amorphous In-Ga-Zn-O (In:Ga:Zn = 2:1:3), Zn atom (bonded to 4 O; 2.45 Å from the defect) at an O vacancy (charge 0; the missing O was bonded to 2 In and 2 Zn; nearest metals Zn at 1.6 Å, In at 1.7 Å, In at 2.4 Å, Zn at 2.4 Å and Zn at 3.7 Å) / LAK on r2SCAN geometries (remark: such values missed their lab check; a learned potential made the glass) / quadrupole coupling C_Q of ⁶⁷Zn: 25.4 MHz
amorphous In-Ga-Zn oxide (In:Ga:Zn = 1:1:4), Zn atom (bonded to 4 O; 2.68 Å from the defect) at an O vacancy holding two H (charge 0; as two H on metals; the missing O was bonded to 2 Ga and 1 Zn; nearest metals Zn at 1.9 Å, Ga at 1.9 Å, Ga at 2.1 Å, Ga at 3.0 Å and Ga at 3.1 Å) / LAK on r2SCAN geometries (remark: such values missed their lab check; a learned potential made the glass; includes a lasting rearrangement of the glass) / quadrupole coupling C_Q of ⁶⁷Zn: 37.0 MHz